PBE predicts that the (11-20) surface of WC-type NbN (8.8 Å film) has a work function of 4.03 eV. As measured, NbN (phase not stated) has a work function of 3.92 eV. PBE predicts that a fluorine substitutional on carbon (F_C) in Zr3CN (R3c, No. 161) (1 in 6) has a substitutional energy of -2.31 eV. r2SCAN predicts that the lutetium indium aluminum oxide Lu3InAl4O12 (R3, No. 146) has a hole effective mass (harmonic mean over directions) of 1.931 m_0 and a ΔE_mix vs. R3c LuAlO3 and R3c InAlO3 of 7.143 meV atom⁻¹. PBE gives the (100) surface of Ga3PAsSb (Imm2, No. 44) (4.1 Å film) a VBM depth below vacuum of 4.72 eV. r2SCAN gives the (11-20) surface of AlCu (P-6m2) (12.4 Å film) a work function of 4.21 eV. PBE gives a nanosheet of lead tin iodide PbSnI4 an a-axis lattice constant of 4.619 Å, a unit cell dimension b of 8.003 Å, a nearest-neighbor distance averaged over all atoms of 3.234 Å, a thickness d from the bottommost to the topmost atom of 3.728 Å and an average bond length from I to its 3 closest atoms of 3.249 Å. RPBE gives the (001) surface of rock-salt TiN (Fm-3m) (8.5 Å film) a work function of 2.46 eV. Experimentally, TiN (Fm-3m) has a work function of 3.75 eV. PBE+D3(BJ) gives the (11-20) surface of KCaCO3F (P-6m2) (5.1 Å film) a γ_surf of 0.67 J m⁻². PBE0@PBE predicts that GaAl4Sb5 (Imm2) has a theoretical electronic band gap of 2.12 eV. In the lab, Al0.8Ga0.2Sb (alloy, F-43m) shows a band gap of 1.49 eV (300 K, cast ingot, p-type 8.6e17 to 2.8e18 cm-3, optical). PBE gives a (110) slab of In (about 15 Å thick, with Al for the outermost In) a work function of 4.28 eV. SevenNet-l3i5 (machine-learned potential) gives Li2Ge2TaNbO10 (P2_1/m, No. 11) a ΔHf of -2.25 eV atom⁻¹. r2SCAN predicts that the (010) surface of Sb4Se3Te3 (C2/m, No. 12) (8.3 Å film) has a theoretical electronic band gap of 1.02 eV. Measurements on bulk Sb2Se1.5Te1.5 (alloy) find an optical gap of 0.09 eV (optical properties).